Computed values

## AuCu3Sn4 in C2/m, No. 12, (010) facet, 8.4 Å thick film
WC results
calculated band-gap energy: 0.00 eV

## Ti3Co2Si3 in Cmcm, No. 63
DFT (PBE) results
calculated band-gap energy: 0.00 eV

## LaNi2Si in R-3m, No. 166, (11-20) facet, 6.0 Å thick film
DFT-LDA results
calculated band-gap energy: 0.00 eV

## Si, (001) facet, 5.4 Å thick hydrogen-passivated film
r2SCAN+rVV10 results
calculated band-gap energy: 2.24 eV
experimental value: bulk Si (crystalline, Fd-3m): band gap = 1.1 eV

## Cs2LaYZn2Te6 in C2/m, No. 12
hybrid DFT (HSE06) results
calculated band-gap energy: 2.29 eV

## B3 AlP, (110) facet, 3.9 Å thick film
HSE06@PBE results
calculated band-gap energy: 3.05 eV
experimental value: bulk AlP (adamantine, F-43m): band gap = 2.41 eV (300 K)

## MgSnPb3Se3Te2 in Cm, No. 8
HSE06@PBE results
calculated band-gap energy: 0.77 eV

## Al3In2As3Sb2 in Cm, No. 8
r2SCAN0 results
calculated band-gap energy: 2.36 eV

## Ga4PSb3 in Amm2
DFT (PBEsol) results
calculated band-gap energy: 0.00 eV

## K2NaCl3 in I4/mmm, (110) surface, 12.4 Å film
HSE06@PBE results
calculated band-gap energy: 6.08 eV

## TiW2 in Fmmm, No. 69, (100) facet, 4.8 Å thick film
DFT (PBE) results
calculated band-gap energy: 0.00 eV

## ordered GeTe0.5Se0.5 in Pmc21, No. 26, two-dimensional (2D) nanosheet, number of layers: 1
PBE0@PBE results
calculated band-gap energy: 1.80 eV

## MgHgZnS3 in P3m1, No. 156, (11-20) facet, 6.0 Å thick film
HSE06@PBE results
calculated band-gap energy: 2.99 eV

## wurtzite AlN in P63mc, (11-20) surface, 4.7 Å film
DFT (PBE) results
calculated band-gap energy: 2.12 eV
experimental value: bulk AlN (2H, P63mc): band gap = 6.2 eV (direct)

## CsO3Cl in R3m
PBE0@PBE results
calculated band-gap energy: 7.77 eV

## Cr3CoS4Br4, sheet
HSE03 results
calculated band-gap energy: 1.16 eV